Crystal & Theory & Remark & Atomic adsorption energy at the ascending step edge, relative to the free atom (negative if bound) [eV] \\
\hline
isolated Sb adatom at the A-type step (square microfacet) of Pt(111) & r2SCAN+rVV10 & not checked against measurements; the slab's magnetism may be an artefact & -5.627 \\
isolated Ti adatom at the A-type step (square microfacet) of Ir(111) & r2SCAN+rVV10 & this method missed its lab check on metal adatoms & -7.752 \\